Computed values

We ran PBEsol on H1 K1 P1 (space group P1, No. 1) (+3% uniaxial strain along [100], other dimensions held) (remark: doubtful) and found that its harmonic mean of the directional hole effective masses is 2.068 mₑ.

When Ga3BPAs2Sb (space group P1) is calculated with r2SCAN, the harmonic mean of the directional hole effective masses is 0.150 mₑ.

We ran HSE06 on Na2AgAuTe2 (space group Ama2) and found that its harmonic mean of the directional hole effective masses is 0.086 mₑ.

We ran r2SCAN on Cs1 F6 In2 K1 (space group R3, No. 146) (+2.4% biaxial strain in the (10-10) plane, other dimensions held) (remark: doubtful) and found that its harmonic mean of the directional hole effective masses is 1.834 mₑ.

We ran mBJ on Al4 As3 Ga2 P3 (space group Pm, No. 6) and found that its harmonic mean of the directional hole effective masses is 0.314 mₑ.

When Cu2HgTiS4 (space group I-42m) is calculated with PBEsol (remark: doubtful), the harmonic mean of the directional hole effective masses is 0.813 mₑ.

When α-WCl6 is calculated with HLE17 (remark: doubtful), the harmonic mean of the directional hole effective masses is 5.882 mₑ.

We ran AK13 on Pb2HgZn2Te5 (space group R3m) (on the lattice of Cd2HgZn2Te5) and found that its harmonic mean of the directional hole effective masses is 0.874 mₑ.

We ran r²SCAN+D3(BJ) on C4H6Cl10Ge4 (space group P-1, No. 2) and found that its harmonic mean of the directional hole effective masses is 1.772 mₑ.

When Hg2 Mg1 Te6 Zn3 (space group C2, No. 5) is calculated with PBEsol, the harmonic mean of the directional hole effective masses is 0.145 mₑ.

When Ag2 Ge1 S4 Sr1 (space group Pmn21, No. 31) is calculated with PBEsol, the harmonic mean of the directional hole effective masses is 0.897 mₑ.

We ran HLE17 on S6 Sn2 Ti1 (space group P-31m, No. 162) and found that its harmonic mean of the directional hole effective masses is 0.803 mₑ.

We ran r2SCAN on BaHfN2O8 (space group P-3m1) (remark: doubtful: two programs disagree under PBEsol) and found that its harmonic mean of the directional hole effective masses is 2.579 mₑ.

When O6 Pt1 Sn1 Sr2 (space group Fm-3m, No. 225) is calculated with r2SCAN (remark: doubtful: the gap is so narrow that the bands may be inverted), the harmonic mean of the directional hole effective masses is 1.610 mₑ.

We ran PBEsol on Pb2Zn2S3Te (space group Amm2) (on the lattice of Pb2Cd2S3Te) and found that its harmonic mean of the directional hole effective masses is 0.645 mₑ.

We ran AM05 on Lu1 O6 Sb1 Zn2 (space group C2/m, No. 12) and found that its harmonic mean of the directional hole effective masses is 1.085 mₑ.

When Cd2 Se5 Zn3 (space group I-4m2, No. 119) (+2.4% biaxial strain in the (001) plane) is calculated with PBEsol, the harmonic mean of the directional hole effective masses is 0.200 mₑ, the strain energy per atom is 5.153 meV per atom and the average in-plane stress (σxx + σyy)/2 (tensile > 0) is 1.374 GPa.

When CsKSn2As2 (space group P3m1) is calculated with MVS, the harmonic mean of the directional hole effective masses is 0.439 mₑ.

When Cl2 F1 I1 (space group P-1, No. 2) is calculated with vdW-DF-C09, the harmonic mean of the directional hole effective masses is 2.482 mₑ, the Voigt–Reuss–Hill shear modulus is 9.33 GPa, the Hill-averaged Young's modulus is 23.94 GPa and the ν (Hill average) is 0.283.

We ran r2SCAN on Na2ZnSiTe4 (space group I-4) (at 2 GPa) and found that its harmonic mean of the directional hole effective masses is 0.424 mₑ, its C11 is 61.13 GPa, its C12 is 30.63 GPa, its C13 is 27.52 GPa and its C33 is 26.04 GPa.

We ran PBEsol on Be1 Cd3 Mg2 Te6 (space group P3m1, No. 156) and found that its harmonic mean of the directional hole effective masses is 0.275 mₑ.

When C10H16N2Se2 (space group P-1) (at 1 GPa) is calculated with BEEF-vdW, the harmonic mean of the directional hole effective masses is 1.607 mₑ.

When C1 Cl6 Ga4 O1 (space group R3m, No. 160) is calculated with rVV10, the harmonic mean of the directional hole effective masses is 1.123 mₑ.

When CO2 phase III is calculated with LDA, the harmonic mean of the directional hole effective masses is 2.280 mₑ.

When Cl7 Nb3 Te1 (space group P3m1, No. 156) is calculated with TASK, the harmonic mean of the directional hole effective masses is 3.961 mₑ.

When C6H5BrN2 (space group P-1, No. 2) (at 2 GPa) is calculated with r²SCAN+D3(BJ) (remark: doubtful), the harmonic mean of the directional hole effective masses is 6.490 mₑ.

When Cd1 O3 Sr2 (space group I4/mmm, No. 139) is calculated with MS2 (remark: doubtful), the harmonic mean of the directional hole effective masses is 1.421 mₑ.

When Mg8SeTe7 (space group Pmm2) is calculated with LDA, the harmonic mean of the directional hole effective masses is 0.414 mₑ.

When C7H7NO2Te4 (space group P21/c) is calculated with rVV10, the harmonic mean of the directional hole effective masses is 1.320 mₑ, the Voigt–Reuss–Hill shear modulus is 7.38 GPa, the Hill-averaged Young's modulus is 19.16 GPa and the ν (Hill average) is 0.299.

We ran rMS-RPBEl on S5 Se1 Sn3 (space group R3, No. 146) and found that its harmonic mean of the directional hole effective masses is 1.107 mₑ.

When In1 La4 O12 Sc3 (space group P-1, No. 2) is calculated with PBEsol (remark: doubtful), the harmonic mean of the directional hole effective masses is 1.329 mₑ.

We ran r2SCAN on Ge1 S1 Se1 (space group I212121, No. 24) (remark: doubtful) and found that its harmonic mean of the directional hole effective masses is 1.312 mₑ.